Calculated properties

orthorhombic Ta₅W₃ [Cmmm, orthorhombic] / r2SCAN / plasma frequency: 6.94 eV / rms Fermi velocity: 5.90 ×10⁵ m/s / resistivity times mean free path: 6.63 ×10⁻¹⁶ Ω m² / lowest plasma frequency: 6.36 eV / highest plasma frequency: 7.80 eV / resistivity times mean free path along best axis: 5.32 ×10⁻¹⁶ Ω m²